Simulation summary

Br-covered Si(001)-2×1, neutral Ga atom on Si's site, 2.36 nm² cell by RPBE//r²SCAN+rVV10 (remark: r2SCAN+rVV10 missed its lab check) => E_seg(9→6), negative = favourable -0.02 eV, E_seg (layer 9 → layer 1), with that site's Br released as ½ Br2(g), negative if favorable 0.49 eV
H-terminated Si(001)-(2×1) under +1.5% in-plane strain, neutral Pb atom on Si's site, 2.44 nm² surface cell by HSE06-D3(BJ)//r²SCAN+rVV10 (remark: r2SCAN+rVV10 missed its lab check) => E_seg(9→6), negative = favourable -0.01 eV